r2SCAN on HSE06 geometries predicts that a Hg dopant on a Hf site ($\mathrm{Hg_{Hf}}$) in m-hafnium dioxide (charge -3, spin 1/2, about C1 symmetry, nucleus: O with 2 Hf at 1.93 to 2.01 Å and 1 Hg at 2.28 Å, 2.28 Å from the atom with the most spin) (remark: this charge is never the stable one) has a quadrupolar coupling constant χ of oxygen-17 of -0.53 MHz and a spin-up minus spin-down electron count in the atom's Voronoi cell of 0.058 electrons.